La$_{2}$GeI$_{2}$ (R-3m)
functional: r2SCAN + spin-orbit coupling
remark: The undoped crystal's own electrons and holes change the coefficient by 10 μV/K or more up to 10¹⁹ per cm³ at 600 K and up to 10²⁰ at 900 K, and the second set's often at heavier doping and lower temperature too. Those values, of which some even have their sign reversed, hang on the gap, and on giving electrons and holes the same relaxation time. r2SCAN usually makes a gap too narrow. HSE06 gives these bands a gap of 0.60 eV
thermoelectric power of the undoped crystal at room temperature: -475 μV/K
thermoelectric power of the undoped crystal at 600 K: -272 μV/K
thermoelectric power of the undoped crystal at 900 K: -211 μV/K

magnesium wolframate (MgWO$_{4}$) (P2/c), electrons in the conduction band
functional: HSE06 + spin-orbit coupling
maximum power factor per unit relaxation time (PF/τ) at room temperature: 11 ×10¹⁰ W/(m K² s)
maximum power factor per unit relaxation time (PF/τ) at 600 K: 24 ×10¹⁰ W/(m K² s)
maximum power factor per unit relaxation time (PF/τ) at 900 K: 31 ×10¹⁰ W/(m K² s)

Li$_{7}$Ge$_{2}$ (Cmmm)
functional: r2SCAN + spin-orbit coupling
remark: The undoped crystal's own electrons and holes change the coefficient by 10 μV/K or more up to 10²¹ per cm³ at 300 K, up to 10²¹ at 600 K and up to 10²¹ at 900 K, and the second set's often at heavier doping and lower temperature too. Those values, of which some even have their sign reversed, hang on the overlap, and on giving electrons and holes the same relaxation time. r2SCAN can close a real gap. HSE06 gives these bands no gap
σ$_{a}$/τ (undoped, 300 K): 84 ×10¹⁸ per Ω m s
σ$_{a}$/τ (undoped, 600 K): 85 ×10¹⁸ per Ω m s
σ$_{a}$/τ (undoped, 900 K): 85 ×10¹⁸ per Ω m s
ratio of b-axis electrical conductivity to relaxation time at room temperature without doping: 29 ×10¹⁸ per Ω m s
ratio of b-axis electrical conductivity to relaxation time at 600 K without doping: 30 ×10¹⁸ per Ω m s
ratio of b-axis electrical conductivity to relaxation time at 900 K without doping: 32 ×10¹⁸ per Ω m s

Ca$_{5}$SnS$_{6}$ (C2/m), electrons in the conduction band
functional: r2SCAN + spin-orbit coupling
maximum power factor per unit relaxation time (PF/τ) at room temperature: 11 ×10¹⁰ W/(m K² s)
maximum power factor per unit relaxation time (PF/τ) at 600 K: 30 ×10¹⁰ W/(m K² s)
maximum power factor per unit relaxation time (PF/τ) at 900 K: 50 ×10¹⁰ W/(m K² s)

K$_{2}$Zr(BO$_{3}$)$_{2}$ (R-3m), 300 K
functional: r2SCAN meta-GGA
lattice thermal conductivity (k$_{L}$): 4.0 W/m·K
κ$_{L}$ (isotopically pure): 4.0 W/m·K
lattice thermal conductivity at a grain size of 100 nm: 3.3 W/m·K
lattice thermal diffusivity: 1.8 mm²/s
C$_{V}$: 2.20 MJ/(m³ K)
anharmonic phonon linewidth as a percentage of phonon frequency (weighted by heat capacity): 2.9

Cu$_{2}$Cr$_{3}$SnS$_{8}$ (R-3m), 300 K
functional: r2SCAN meta-GGA
median MFP of heat-carrying phonons: 260 nm
median v$_{g}$ of heat-carrying phonons: 2.9 km s⁻¹
median relaxation time of heat-carrying phonons: 73 ps

BaMn$_{2}$Bi$_{2}$ (I4/mmm), 300 K
functional: r2SCAN+rVV10
single-grain lattice thermal conductivity κ$_{l}$ (a axis, 100 nm grain): 1.4 W/m·K
phonon thermal conductivity in the b direction inside one 100 nm grain: 1.4 W/m·K
κ$_{L}$ ∥ c (within one 100 nm grain): 0.84 W/m·K

BaSi$_{7}$P$_{10}$ (P1)
functional: r2SCAN + spin-orbit coupling
remark: The undoped crystal's own electrons and holes change the coefficient by 10 μV/K or more up to 10¹⁸ per cm³ at 900 K, and the second set's often at heavier doping and lower temperature too. Those values hang on the gap, and on giving electrons and holes the same relaxation time. r2SCAN usually makes a gap too narrow. HSE06 gives these bands a gap of 1.38 eV
thermoelectric power of the undoped crystal at 600 K: -587 μV/K
thermoelectric power of the undoped crystal at 900 K: -469 μV/K

NbS$_{2}$F$_{2}$ (P-1), 600 K
functional: r2SCAN+rVV10
50% quantile of the κ$_{L}$-weighted phonon frequency distribution for a 100 nm grain size: 69 cm⁻¹
90% quantile of the κ$_{L}$-weighted phonon frequency distribution for a 100 nm grain size: 159 cm⁻¹

aravaipaite (Pb$_{3}$AlF$_{9}$·H$_{2}$O) (P-1)
functional: r2SCAN meta-GGA
highest polar longitudinal optical phonon frequency: 3510 cm⁻¹

Al6C3N2 (R-3m), holes
functional: HSE06 + spin-orbit coupling
Seebeck coefficient at 600 K and a carrier concentration of 1e+18 cm⁻³: -231 μV/K
Seebeck coefficient at 600 K and a carrier concentration of 1e+19 cm⁻³: 60 μV/K
Seebeck coefficient at 600 K and a carrier concentration of 1e+20 cm⁻³: 290 μV/K
Seebeck coefficient at 600 K and a carrier concentration of 1e+21 cm⁻³: 101 μV/K

K(HF)(H$_{2}$PO$_{4}$) (P2$_{1}$/c)
functional: r2SCAN meta-GGA
one-dimensional r.m.s. amplitude of vibration of potassium atoms at 298 K: 0.163 angstrom
one-dimensional r.m.s. amplitude of vibration of hydrogen atoms at 298 K: 0.182 angstrom
one-dimensional r.m.s. amplitude of vibration of phosphorus atoms at 298 K: 0.125 angstrom
one-dimensional r.m.s. amplitude of vibration of oxygen atoms at 298 K: 0.153 angstrom
one-dimensional r.m.s. amplitude of vibration of fluorine atoms at 298 K: 0.212 angstrom